Calculated properties

Formula, Case, Functional, Remark, Result
"freestanding HfO₂ membrane with (100) faces and 6 cation layers, derived from the polar oIII polymorph (Pca2_1)", "polar axis c, bare", HSE06 on r2SCAN+rVV10 geometries, this method missed its lab check; the k-mesh can miss a band edge, "ionisation energy (from the bulk band edge, mean of both faces) 8.79 eV"
a free-standing (111) film of 5 cation layers cut from polar orthorhombic (Pca21) Hf0.5Zr0.5O2, "polar axis c, Hf and Zr in alternate planes, 1×2 cell, with 3 × (OH⁻ added on the positive face and H⁺ added on the negative face) per 91 Å² cell", r2SCAN+rVV10, the same calculation in HSE06 missed its lab check; sensitive to the arrangement of H; the k-mesh can miss a band edge, "ionisation energy (from the bulk band edge, polarization's positive face) 6.60 eV; ionisation energy (from the bulk band edge, polarization's negative face) 5.81 eV"